{"compound": "orthorhombic CdHgPt", "space_group": "Pmmm", "method": "r2SCAN with the coupling to phonons", "Sommerfeld coefficient γ in r2SCAN [mJ/(mol K²)]": 2.64}
{"compound": "BaRh4Sn6", "space_group": "P-6m2", "method": "r2SCAN, for the best-conducting or the mean polarisation", "energy of the lowest plasmon for the best-conducting or the mean polarisation [eV]": 13.31}
{"compound": "monoclinic TiK2O2S", "space_group": "C2/c", "method": "HSE06", "remark": "without LO-TO splitting", "highest zone-center phonon [cm⁻¹]": 713}
{"compound": "RbGaO2", "space_group": "Pbca", "method": "r²SCAN", "remark": "without LO-TO splitting", "highest zone-center phonon [cm⁻¹]": 802}
{"compound": "KNiPo2", "space_group": "R-3m", "method": "r²SCAN", "formation energy [eV per atom]": -0.3}
{"compound": "orthorhombic ZnNiCaSi", "space_group": "Cmcm", "method": "PBEsol", "density [g/cm³]": 4.63, "states at Fermi level [per eV per atom]": 0.58}
{"compound": "tetragonal LaLiF4", "space_group": "I41/a", "method": "HSE06", "computed band gap [eV]": 9.9}
{"compound": "tetragonal GaPa2", "space_group": "I4/mcm", "method": "PBE", "volume [Å³ per atom]": 23}
{"compound": "hexagonal ZnMg2YN3", "space_group": "P63/mmc", "method": "r²SCAN", "magnetic moment [μB per atom]": 0.0}
{"compound": "monoclinic Al12Sr8O21Te2", "space_group": "Cm", "method": "r²SCAN", "volume [Å³ per atom]": 19}
{"compound": "monoclinic Bi3SBr3", "space_group": "C2/m", "method": "r2SCAN+rVV10", "density-of-states mass of the electrons [mₑ]": 0.49, "electron mass in the lightest direction [mₑ]": 0.22, "electron mass in the heaviest direction [mₑ]": 4.01, "electrons' distance to the next band at their edge [eV]": 0.84, "density-of-states mass of the holes [mₑ]": 1.43, "hole mass in the lightest direction [mₑ]": 0.38}
{"compound": "PdCl4", "space_group": "Cmmm", "method": "r2SCAN+rVV10", "density [g/cm³]": 3.79, "cohesive energy [eV/atom]": 2.46, "states at Fermi level [per eV per atom]": 0.22}